[r2SCAN+rVV10] amorphous SiO2 with 4.1 OH per nm², WCl5 adsorbed on a full inhibitor layer of acetic acid (bound by AcOH + OH* → C2H3O2* + H2O; 3.4 per nm²), less one molecule per cell,, 1.45 nm² cell (remark: not checked against measurements; one patch of a glass that a learned potential made; the slab has a lower form): molecular adsorption energy (negative if bound) = -1.29 eV